First-principles data

Sb3AsO2S4 (P-1)
functional: r2SCAN+D4
D_calc: 4.49 g/cc
decomposition energy (negative if stable): 14 meV per atom

CdI2-type NiO2
functional: r2SCAN+U
D_calc: 4.89 g/cc

NaHg2ScO4 (C2/m)
functional: r2SCAN
D_calc: 7.50 g/cc
decomposition energy (negative if stable): 29 meV per atom
cohesive energy per atom: 3.90 eV/atom

Li3RhAl2 (Amm2)
functional: r2SCAN
D_calc: 3.49 g/cc
cohesive energy per atom: 3.27 eV/atom
D(EF): 0.386 per eV per atom

LuZn12 (I4/mmm)
functional: r2SCAN
D_calc: 8.24 g/cc
decomposition energy (negative if stable): 1 meV per atom
cohesive energy per atom: 1.87 eV/atom
D(EF): 0.18 per eV per atom

Zr3P (I-4)
functional: r2SCAN
D_calc: 6.37 g/cc
decomposition energy (negative if stable): 27 meV per atom
cohesive energy per atom: 6.03 eV/atom
D(EF): 0.57 per eV per atom

SrYPt (Pnma)
functional: r2SCAN
D_calc: 7.24 g/cc
decomposition energy (negative if stable): 71 meV per atom
cohesive energy per atom: 4.70 eV/atom
D(EF): 0.90 per eV per atom

KTlWO4 (C2/c)
functional: r2SCAN+rVV10
D_calc: 6.57 g/cc
decomposition energy (negative if stable): -4 meV per atom
cohesive energy per atom: 5.37 eV/atom

ThPaPt4 (I4mm)
functional: r2SCAN
D_calc: 16.89 g/cc
decomposition energy (negative if stable): -6 meV per atom
cohesive energy per atom: 7.09 eV/atom
D(EF): 0.31 per eV per atom

K2BeSnSb2 (P-6m2)
functional: r2SCAN
D_calc: 3.88 g/cc
decomposition energy (negative if stable): 19 meV per atom
cohesive energy per atom: 2.70 eV/atom

CsAg3O2 (P-3m1)
functional: r2SCAN
D_calc: 5.34 g/cc
cohesive energy per atom: 2.96 eV/atom

RbAsF6 (R-3)
functional: r2SCAN+rVV10
D_calc: 3.98 g/cc
decomposition energy (negative if stable): -267 meV per atom
cohesive energy per atom: 3.85 eV/atom

NaBi3O4I2 (Amm2)
functional: r2SCAN
D_calc: 7.45 g/cc
decomposition energy (negative if stable): -16 meV per atom
cohesive energy per atom: 3.49 eV/atom

AgGaSnSe4 (I-4)
functional: r2SCAN
D_calc: 5.32 g/cc
cohesive energy per atom: 3.22 eV/atom
lab value: AgGaSnSe4 (tetragonal): density = 5.419 g/cm³ (calculated from X-ray cell)

Zr6Ni6TlPb5 (C222)
functional: r2SCAN
D_calc: 9.96 g/cc
decomposition energy (negative if stable): 29 meV per atom
cohesive energy per atom: 4.79 eV/atom
D(EF): 0.33 per eV per atom

RbInSe2 (P4_12_12)
functional: r2SCAN+rVV10
D_calc: 4.45 g/cc
cohesive energy per atom: 3.26 eV/atom